DFT results

InP:Ti (F-43m, N_Ti = 6.1×10²⁰ cm⁻³, 3.12% of In sites), neutral-dopant supercell, cell held at the pristine r2SCAN+rVV10 lattice, point symmetry -42m at the site, spin-orbit coupling omitted | TASK on r2SCAN geometries (remark: not checked against measurements; another form is close in energy, and other methods may prefer it) | theoretical centre of the second-lowest majority-spin Ti d defect level in the gap relative to the valence-band edge 1.52 eV | theoretical bottom of the second-lowest majority-spin Ti d level in the gap (above the valence band edge) 1.48 eV | theoretical top of the second-lowest majority-spin Ti d level in the gap (above the valence band edge) 1.55 eV | occupation of the second-lowest majority-spin Ti d level in the band gap 0.0 % | share on Ti of the second-lowest majority-spin Ti d level in the gap 79 %
HfC [Fm-3m], Ag migration by the vacancy mechanism, on C's site, paired with a vacancy of C | DFT (r2SCAN) (remark: this method missed its lab check) | activation energy of diffusion at a fixed vacancy concentration 3.77 eV
amorphous In-Ga-Zn oxide (In:Ga:Zn = 1:3:6), Zn atom (bonded to 4 O; 3.58 Å from the defect) at interstitial H (charge -1; as H on metal; nearest metals Ga at 1.6 Å, Ga at 2.0 Å, Ga at 2.9 Å, In at 3.0 Å and Zn at 3.3 Å) | DFT (r2SCAN) (remark: such values missed their lab check; a learned potential made the glass; usually not the lowest form at this charge) | ⁶⁷Zn quadrupolar coupling constant C_Q 9.4 MHz | quadrupolar asymmetry 0.55
amorphous indium-zinc oxide (5:1 In:Zn), O atom (bonded to 3 In and 1 Zn; to 4 In without the defect; 2.57 Å from the defect) at interstitial H (charge -1; as H on metal; nearest metals In at 1.8 Å, In at 2.3 Å, In at 2.5 Å, In at 3.1 Å and In at 3.1 Å) | HSE06 on r2SCAN geometries (remark: such values missed their lab check; a learned potential made the glass; usually not the lowest form at this charge; includes a lasting rearrangement of the glass; the sign means little, as η is near 1) | ¹⁷O quadrupole coupling constant (C_Q) 3.51 MHz
cubic Y₂O₃, Ca substituting for Y adjacent to the O vacancy, charge-state-specific ground-state geometry | hybrid DFT (HSE06) (remark: the supercell may bias an open shell's anisotropy; not checked against measurements) | formation energy relative to the unstrained crystal at -1.5% hydrostatic volume strain, defect charge 0 32 meV | formation energy relative to the unstrained crystal at +1.5% hydrostatic volume strain, defect charge 0 -41 meV | formation energy relative to the unstrained crystal at -2% biaxial strain in the (001) plane, most stable orientation, defect charge 0 15 meV | formation energy relative to the unstrained crystal at +2% biaxial strain in the (001) plane, most stable orientation, defect charge 0 -88 meV | change in defect formation energy at -1% strain under uniaxial stress along [110] for charge state 0, most favorable orientation 2 meV | change in defect formation energy at +1% strain under uniaxial stress along [110] for charge state 0, most favorable orientation -17 meV
amorphous gallium-zinc oxide (2:1 Ga:Zn), Ga atom (bonded to 4 O at 1.82 to 1.90 Å) (the lower in coupling of 2 such), defect-free, melt-quenched sample 4 | HSE06 on r2SCAN geometries (remark: such values missed their lab check; a learned potential made the glass) | C_Q (e²qQ/h) of ⁷¹Ga -17.6 MHz
amorphous gallium-zinc oxide (1:2 Ga:Zn), O atom (bonded to 3 Zn; 2.99 Å from the defect) at an O vacancy (charge +2; the missing O was bonded to 1 Ga and 3 Zn; nearest metals Zn at 2.1 Å, Zn at 2.3 Å, Zn at 2.5 Å, Ga at 3.1 Å and Zn at 3.3 Å) | DFT (r2SCAN) (remark: such values missed their lab check; a learned potential made the glass; includes a lasting rearrangement of the glass) | ¹⁷O quadrupole coupling constant (C_Q) 6.02 MHz | quadrupolar asymmetry 0.43
ZnO, B substituting for O, 1E20 defects/cm3 of charge +3, B shifted off its lattice site (interstitial-like, adjacent vacancy), phonon scattering by carriers not included | PBEsol (partly with r2SCAN force constants) + T-matrix and Boltzmann transport (remark: the same calculation in r2SCAN missed its lab check on dopants that give free carriers; the defect's scattering is probably a little low; from a small supercell, whose images affect the defect strongly; the force constants are rough) | 300 K lattice thermal conductivity k_⊥c 18.2 W/(m K) | lattice thermal conductivity along the c axis at 300 K 18.6 W/(m K)
N on Si's site near the interface of pseudomorphic Si0.75Ge0.25 on Si(001), Si side of interface 1, 0.3 Å in, site bound to 4 Si | HISS (remark: one site in one model; shallow levels aren't counted) | most stable defect charge state with the Fermi energy at the valence-band maximum of Si₀.₇₅Ge₀.₂₅ 1 e | most stable defect charge when the Fermi energy is at the bottom of the Si₀.₇₅Ge₀.₂₅ conduction band -1 e
otherwise clean InN(10-10), reaction Ga(CH3)3(g) + NH2* → NH(Ga(CH3)2)* + CH4(g) (exchange with a surface group; the two bonds swap partners) at a surface In atom, a neighbouring N bears H, 1.61 nm² cell | RPBE//r2SCAN+rVV10 (remark: not checked against measurements; the surface rearranged as it relaxed) | pre-reaction adsorption energy, negative when bound -0.46 eV | energy of reaction between isolated reactants and isolated products -0.18 eV | E(adsorbed products) − E(separated reactants), before desorption -0.14 eV | product desorption energy -0.04 eV
GaP, P-on-Ga antisite, charge 0, C3v symmetry, local vibrational mode: the 2nd highest of 3, mostly of atoms other than the defect's P, 2-fold degenerate, in a phonon gap | PBEsol at r2SCAN's lattice (remark: its lab check passed, but had no case like this) | harmonic wavenumber for a supercell of 64 lattice sites with single-k-point sampling 306 cm-1
HfO₂ [No. 29], Ta substituting for Hf, charge -2, spin 1/2, about C1 symmetry, nucleus: Ta with 6 O at 2.06 to 2.37 Å, part of the defect and with the most spin | PBEsol on HSE06 geometries (remark: this charge is never the stable one; the electron may be partly the host's own) | spin-up minus spin-down electron count in the atom's Voronoi cell 0.530 electrons